S7SbTa4 (space group P-6m2, no. 187), intermediate pair; rVV10; density of states within about 0.4 eV of the Fermi energy: 0.603 states/eV per atom; pair interaction energy (negative = attractive): 0.081 eV